DFT results

LAK predicts that the scandium titanium boride ScTi2B6 (No. 191) has a formation energy per atom of -0.99 eV atom⁻¹.

DFT (PBEsol) gives I1 Li1 Mg1 Se1 (No. 160) an orientationally averaged refractive index in the long-wavelength limit of 2.015 and an optical birefringence (extraordinary minus ordinary) of -0.034.

DFT (PBEsol) predicts that the cobalt tungsten fluoride CoWF6 (No. 148) has a formation energy per atom of -2.10 eV atom⁻¹.

rev-vdW-DF2 gives intermetallic TaNi6In (No. 123) a DOS near E_F (about ±0.2 eV) of 0.181 states/eV per atom.